Crystal & Symmetry & Case & Functional & Remark & Result \\
\hline
Ac$_{3}$H$_{3}$I$_{2}$ClBr$_{3}$ & Cm & - & HSE06+D3(BJ) & - & volume 28.1 Å³/atom \\
CdHgSe$_{2}$ & Cm & +1.5% (001) biaxial strain & HSE06 & - & calculated band gap 0.59 eV \\
Al4SbAs3 & P21 & - & PBEsol & without LO-TO splitting & top optical phonon 340 cm-1 \\
GaAl$_{2}$As$_{3}$ & C222 & - & PBEsol & doubtful & mean electronic relative permittivity 10.75; mean lattice thermal conductivity at 300 K 31.76 W/(m K); mean lattice thermal conductivity at 300 K with a single isotope of each element 32.03 W/(m K); long-wavelength refractive index (mean over directions) 3.279 \\
Ba$_{4}$TeSe$_{3}$ & R-3m & - & PBEsol & - & elastic constant C13 28.51 GPa; elastic constant C33 56.83 GPa; elastic constant C44 30.32 GPa; Poisson's ratio (Hill average) 0.263; longitudinal speed of sound in a polycrystal 3.585 km/s; transverse speed of sound in a polycrystal 2.034 km/s \\
W$_{2}$GaP & P4mm & - & r2SCAN & without LO-TO splitting & top optical phonon 311 cm-1 \\
Sr$_{2}$PAt & R-3m & - & r²SCAN+D3(BJ) & - & mean electronic relative permittivity 5.380; long-wavelength refractive index (mean over directions) 2.320; birefringence (extraordinary less ordinary index) -0.045 \\
Cs$_{2}$GeCl$_{5}$I & I4mm & +1.5% (110) biaxial strain & r2SCAN & - & static permittivity 6.6 \\
B$_{5}$P$_{3}$Sb$_{2}$ & R3m & - & PBEsol & - & elastic constant C44 101.8 GPa; Poisson's ratio (Hill average) 0.182; Vickers hardness (empirical estimate) 16.36 GPa; longitudinal speed of sound in a polycrystal 7.757 km/s; transverse speed of sound in a polycrystal 4.834 km/s; elastic Debye temperature 658.2 K \\
CaAg$_{2}$In & Fm-3m & pressurized to 4.5 GPa & N12-SX & - & density of states within about 0.2 eV of the Fermi level 0.328 states/eV per atom; mean Fermi velocity 9.921 10⁵ m/s \\
lutetium orthoniobate (LuNbO$_{4}$) & Pban & - & TPSS & doubtful & mean electron mass 1.46 m_e \\
Sr$_{3}$CaPt$_{6}$Zn$_{2}$ & R3m & - & PBEsol & - & density of states within about 0.4 eV of the Fermi level 0.348 states/eV per atom; shear modulus (Hill average) 48.82 GPa; Young's modulus (Hill average) 128.3 GPa; highest zone-centre vibration of the computed cell 221.5 cm⁻¹; energy of mixing from Ca2Pt3Zn and Sr2Pt3Zn in the R-3m structure 3.872 meV/atom; Poisson's ratio (Hill average) 0.314 \\
B$_{3}$GaN$_{4}$ & P3m1 & - & PBEsol & - & energy of formation -0.81 eV/atom \\
ZrGeS₃Te & P3m1, No. 156 & with the lattice vectors of ZrSnS₃Te & HSE06 & - & density of states within about 0.2 eV of the Fermi level 0.135 states/eV per atom \\
In$_{2}$AlGa$_{3}$Sb$_{6}$ & P1 & - & r²SCAN+D3(BJ) & - & hole mass (harmonic mean over directions) 0.069 m_e \\
bismuth oxysulphide (Bi$_{2}$O$_{2}$S) & P-3m1 & +1% (0001) biaxial strain & HSE06 & - & volume 18.5 Å³/atom \\